Q: What does B2GP-PLYP-D3(BJ)//ωB97X-D3(BJ) give for gaseous ZrCl(NMe2)⁻ (doublet, anion of: chloro(dimethylamido)zirconium)?
A: The electronic energy of the quartet relative to the doublet is 0.46 eV.

Q: What does r²SCAN + harmonic transition-state theory give for normal Al-O bond near the interface of a-Al₂O₃ on a-In₃GaZn₂O₈ (2.8 Å into the amorphous Al2O3 from interface 2, total charge 0, reaction: Al-O + H2 → Al-H + H-O) (remark: one path at one site in one model; only H's modes are counted, with one too many at the saddle; no tunnelling; not checked against measurements)?
A: The kinetic isotope effect on the forward rate, hydrogen over deuterium (at 125 °C) is 1.0 and the kinetic isotope effect on the forward rate, hydrogen over deuterium (at 400 °C) is 1.2.